According to DFT (r2SCAN), monoclinic Ge4O18Si5 (C2, monoclinic) has a density of 3.40 g cm⁻³, an energy above the convex hull of competing phases of 37 meV atom⁻¹ and a cohesive energy per atom of 5.78 eV atom⁻¹.
At the DFT (r2SCAN) level, triclinic Ba6In4Mg19 (P1, triclinic) shows a density of 3.40 g cm⁻³, an energy above the convex hull of competing phases of 19 meV atom⁻¹, a cohesive energy per atom of 2.08 eV atom⁻¹ and a density of states at the Fermi level of 0.39 per eV per atom.
At the DFT (r2SCAN) level, hexagonal InMo2O4 (P-6m2, hexagonal) shows a density of 5.64 g cm⁻³, a cohesive energy per atom of 5.26 eV atom⁻¹ and a density of states at the Fermi level of 0.208 per eV per atom.
According to r²SCAN+rVV10, Mg18GeSe6S13 (P1) has a density of 3.31 g cm⁻³, an energy above the convex hull of competing phases of 27 meV atom⁻¹ and a cohesive energy per atom of 3.98 eV atom⁻¹.
At the DFT (r2SCAN) level, trigonal Li2O9Pt2Ti2 (P-3c1, trigonal) shows a density of 6.84 g cm⁻³, an energy above the convex hull of competing phases of 56 meV atom⁻¹ and a cohesive energy per atom of 5.30 eV atom⁻¹.
According to DFT (r2SCAN), tetragonal La2MgNi2 (P4/mbm, tetragonal) has a density of 6.15 g cm⁻³, an energy above the convex hull of competing phases of -6 meV atom⁻¹, a cohesive energy per atom of 4.02 eV atom⁻¹ and a density of states at the Fermi level of 0.70 per eV per atom.
According to r²SCAN+rVV10, rhombohedral LiO6SbSnZn (R3, rhombohedral) has a density of 6.32 g cm⁻³, an energy above the convex hull of competing phases of 23 meV atom⁻¹ and a cohesive energy per atom of 4.52 eV atom⁻¹.
At the r²SCAN+rVV10 level, 2H-NbSe2 (P6_3/mmc, hexagonal) shows a density of 6.20 g cm⁻³, an energy above the convex hull of competing phases of -49 meV atom⁻¹, a cohesive energy per atom of 5.04 eV atom⁻¹ and a density of states at the Fermi level of 0.34 per eV per atom. In experiments on NbSe2 (P63/mmc), the density is 6.3 g/cm³ (hexagonal, 298 K).
At the DFT (r2SCAN) level, tetragonal KN4SrTaTi (P4/nmm, tetragonal) shows a density of 5.45 g cm⁻³, an energy above the convex hull of competing phases of 49 meV atom⁻¹ and a cohesive energy per atom of 5.62 eV atom⁻¹.
At the DFT (r2SCAN) level, rhombohedral CsHgRb (R3m, rhombohedral) shows a density of 3.39 g cm⁻³, an energy above the convex hull of competing phases of 65 meV atom⁻¹, a cohesive energy per atom of 0.74 eV atom⁻¹ and a density of states at the Fermi level of 0.43 per eV per atom.
At the DFT (r2SCAN) level, cubic Cs2F6Te (Fm-3m, cubic) shows a density of 4.19 g cm⁻³ and a cohesive energy per atom of 3.58 eV atom⁻¹.
According to DFT (r2SCAN), orthorhombic CdO14Pb3Ru4 (Pmna, orthorhombic) has a density of 8.32 g cm⁻³, an energy above the convex hull of competing phases of 8 meV atom⁻¹, a cohesive energy per atom of 4.60 eV atom⁻¹ and a density of states at the Fermi level of 0.31 per eV per atom.